Simulation summary

KCoFe(PO4)2 (P21/c) by r2SCAN+U -> net magnetization 0.15 μB per atom